Simulation summary

r2SCAN meta-GGA run on monoclinic Bi₂Se₃ in P2₁/m, (100) in-plane biaxial strain of -4.5% finished: E(ε) − E(0) = 26.31 meV/atom, average of the two in-plane principal stresses (tension taken as positive) = -2.843 GPa
r2SCAN meta-GGA run on tetragonal Ba₂HfS₄ in I4/mmm, (001) in-plane biaxial strain of -0.75% finished: E(ε) − E(0) = 1.382 meV/atom, average of the two in-plane principal stresses (tension taken as positive) = -1.088 GPa
GFN1-xTB (tight binding) run on α-Sn in Fd-3m, +2% equibiaxial strain in (111), other strain components zero finished: E(ε) − E(0) = 11.46 meV/atom, average of the two in-plane principal stresses (tension taken as positive) = 2.494 GPa
MACE-MPA-0 (machine-learned potential) run on tetragonal Zr₂CuAs₄ in P-4m2, +1.5% equibiaxial strain in (001), other strain components zero finished: E(ε) − E(0) = 7.248 meV/atom, average of the two in-plane principal stresses (tension taken as positive) = 3.994 GPa
PET-MAD-S 1.6 (machine-learned potential) run on wurtzite CdSe in P6₃mc, [1-100]–[0001] shear strain: +1.12% finished: E(ε) − E(0) = 0.178 meV/atom, shear stress = 0.162 GPa
MACE-MPA-0 (machine-learned potential) run on 27R-SiC in R3m, -1.5% uniaxial strain along [1-100] finished: E(ε) − E(0) = 3.022 meV/atom, uniaxial normal stress (compression negative) = -6.081 GPa
DFT (PBEsol) run on rhombohedral Mg₂Zn₂S₃Te in R3m, (0001) in-plane biaxial strain of +1.5% finished: E(ε) − E(0) = 3.350 meV/atom, average of the two in-plane principal stresses (tension taken as positive) = 1.522 GPa
DFT-LDA run on zircon-type HfSiO₄, +3% equibiaxial strain in (001), other strain components zero finished: E(ε) − E(0) = 28.06 meV/atom, average of the two in-plane principal stresses (tension taken as positive) = 13.53 GPa
HSE03 run on Sn3Ge4C in P3m1, +1% uniaxial strain along [0001] finished: E(ε) − E(0) = 1.112 meV/atom, uniaxial normal stress (compression negative) = 1.443 GPa
SCAN+rVV10 run on ScGaAl2N4 in P-42m, +1.5% biaxial strain in the (001) plane, other dimensions held finished: E(ε) − E(0) = 6.486 meV/atom, average of the two in-plane principal stresses (tension taken as positive) = 5.636 GPa
DFT (PBEsol) run on tetragonal AgAlTe₂ in I-42d, -1.6% uniaxial deformation along [110] finished: E(ε) − E(0) = 1.196 meV/atom, uniaxial normal stress (compression negative) = -0.798 GPa
r2SCAN meta-GGA run on trigonal In₂AlN₃ in P-3m1, (0001) in-plane biaxial strain of +2.4% finished: E(ε) − E(0) = 17.92 meV/atom, average of the two in-plane principal stresses (tension taken as positive) = 10.57 GPa